Q: What does DFT-PBEsol give for the band of the Si-O stretch of O bonded to Hf and Si (mixed with the O-C stretch of CH3 bonded to O; one mode per cell) at the reacting site after the step O-H* + Hf(OMe)4 → O-Hf(OMe)3* + MeOH on hydroxylated α-cristobalite SiO2(101) (single silanols, 4.9 OH/nm²) (1.6 nm² per periodic cell) (remark: not checked against measurements; the product may have lower forms; rough, from few k-points)?
A: The absolute IR intensity A per cell (E ∥ surface, both directions summed) is 130 km/mol.